Computed values

monoclinic Au3AgSb (P2/m) / DFT (LDA) / DOS near E_F (about ±0.2 eV): 0.339 states/eV per atom
Ni2B (I4/mcm), +2% biaxial strain in the (100) plane / DFT (LDA) / DOS near E_F (about ±0.2 eV): 0.631 states/eV per atom
TaMo3N4 (P2/m), +0.75% uniaxial strain along [001] / DFT-PBE / DOS near E_F (about ±0.2 eV): 0.497 states/eV per atom / strain energy per atom: 1.213 meV/atom / σ (uniaxial, tension positive): 4.990 GPa
hexagonal chromium nitride (P63/mmc) / DFT-PBE / DOS near E_F (about ±0.2 eV): 0.725 states/eV per atom